Simulation summary

When Sn2CdO2I2 (C2/m) is calculated with rVV10, the enthalpy of formation is -1.18 eV atom⁻¹. We ran vdW-DF3-opt2 on LiNCO (R-3) and found that its direction-averaged hole mass mh (harmonic mean) is 2.951 m₀. When MgAs2O6 (P-31m) is calculated with GGA-PBEsol, the ε(0) is 10.3. We ran MACE-MPA-0 (machine-learned potential) on CoPdGeSi3 (R3m) and found that its mean atomic volume is 15.0 A^3/atom.